1. TaIr (Pmma, No. 51), (100) face, film thickness 6.9 Å: HSE06 (remark: doubtful: it includes the strain energy of another functional's geometry) γ_surf 2.7 J m⁻²